Computed values

Calculations on the reaction [C4H8O]* + Ru(PhEt)(Et-chd) → [C4H8O]Ru(PhEt)* + Et-chd (Ru(PhEt)(Et-chd) = (1-ethyl-1,4-cyclohexadiene)(ethylbenzene)ruthenium) at a full inhibitor layer of butanal (bound by butanal → C4H8O*; 0.9 per nm²) on amorphous Si3N4 surface with 4.3 NH2 nm⁻² and 4.3 NH nm⁻² (1.16 nm² cell, gas at 10 Pa) with transition-state theory on HSE06-D3(BJ)//r2SCAN+rVV10 (remark: not checked against measurements; a spectator ligand has slipped on or left its metal; from a constrained structure, not a true saddle; its edge-sharing tetrahedra may be unusually reactive; one patch of a glass that a learned potential made; the constraint may raise the top; the slab has a lower form; with estimated vibrations) yield a log10 of the surface reaction rate constant relative to the adsorbed state, k in s⁻¹, T = 250 °C of -22.3.
Calculations on the reaction [C2H3O2]* + Ru(EtCp)2 → EtCp* + [C2H3O2]Ru(EtCp) (Ru(EtCp)2 = bis(ethylcyclopentadienyl)ruthenium) at a full inhibitor layer of acetic acid (bound by AcOH + OH* → C2H3O2* + H2O; 3.4 per nm²), less one molecule per cell, on amorphous SiO2 with 4.1 OH per 100 Å² of surface (1.45 nm² cell, gas at 10 Pa) with transition-state theory on ωB97M-V//r2SCAN+rVV10 (remark: not checked against measurements; from a constrained structure, not a true saddle; one patch of a glass that a learned potential made; the slab has a lower form; with estimated vibrations) yield a log10 of the surface reaction rate constant relative to the adsorbed state, k in s⁻¹, T = 250 °C of -19.9.
With transition-state theory on HSE06-D3(BJ)//r2SCAN+rVV10, we obtain for the reaction O-H* + MoCl5 → O-MoCl4* + HCl at a full inhibitor layer of butanoic acid (bound by nPrCOOH + OH* → C4H7O2* + H2O; 4.5 per nm²) on amorphous Al2O3 with 7.2 OH per nm² (1.11 nm² cell, gas at 10 Pa) (remark: not checked against measurements; from a constrained structure, not a true saddle; one patch of a glass that a learned potential made; the slab has a lower form; with estimated vibrations) a log10 of the surface reaction rate constant relative to the adsorbed state, k in s⁻¹, T = 400 °C of -16.7.
With transition-state theory on ωB97M-V//r2SCAN+rVV10, we obtain for the reaction O-H* + Hf(MeCp)2Me2 → O-Hf(MeCp)2Me* + CH4 (Hf(MeCp)2Me2 = dimethylbis(methylcyclopentadienyl)hafnium) at a full inhibitor layer of aniline (bound by aniline + OH* → C6H6N* + H2O; 4.2 per nm²) on amorphous HfO2 with 6.7 OH per 100 Å² of surface (1.19 nm² cell, gas at 10 Pa) (remark: not checked against measurements; crowded by its periodic images; from a constrained structure, not a true saddle; one patch of a glass that a learned potential made; with estimated vibrations) a log10 of the surface reaction rate constant relative to the adsorbed state, k in s⁻¹, T = 250 °C of -37.3.
Calculations on the reaction [S]* + MoO2Cl2 → Cl* + [S]MoO2Cl* at a full inhibitor layer of butanethiol (bound by BuSH → C4H9* + S* + ½ H2; 2.7 per nm²) on bare W(110) surface (1.48 nm² cell, gas at 10 Pa) with transition-state theory on rev-vdW-DF2//r2SCAN+rVV10 (remark: not checked against measurements; from a constrained structure, not a true saddle; the adsorbed precursor is ionized, so this holds only at about one per cell; the top may be a constrained point on the way into the layer; with estimated vibrations) yield a log10 of the surface reaction rate constant relative to the adsorbed state, k in s⁻¹, T = 400 °C of 9.3.
With transition-state theory on optB88-vdW//r2SCAN+rVV10, we obtain for the reaction Hf(MeCp)2Me(OMe) → Hf(MeCp)2(OMe)* + Me* (Hf(MeCp)2Me(OMe) = methoxo(methyl)bis(methylcyclopentadienyl)hafnium) at a full inhibitor layer of 3-hexyne (bound by hexyne → C6H9* + ½ H2; 3.2 per nm²) on bare Ru(0001) (1.57 nm² cell, gas at 10 Pa) (remark: not checked against measurements; an unconfirmed saddle; with estimated vibrations) a log10 of the surface reaction rate constant relative to the adsorbed state, k in s⁻¹, T = 250 °C of -12.8.
Calculations on the reaction Ru(acac)2(CO)2 → Ru(acac)(CO)2* + acac* (Ru(acac)2(CO)2 = bis(acetylacetonato)dicarbonylruthenium) on amorphous Ta2O5 with 4.7 OH per nm² (1.27 nm² cell, gas at 10 Pa) with transition-state theory on rev-vdW-DF2//r2SCAN+rVV10 (remark: this method missed its lab check on sticking probabilities; crowded by its periodic images; from a constrained structure, not a true saddle; one patch of a glass that a learned potential made; the slab has a lower form; with estimated vibrations) yield a log10 of the surface reaction rate constant relative to the adsorbed state, k in s⁻¹, T = 250 °C of -6.0.